Calculated properties

Task: estimate the GFN1-xTB (tight binding) result for TaNb4Se2S2 (C2/m).
Answer: DOS within ~0.4 eV of EF 1.348 states/eV per atom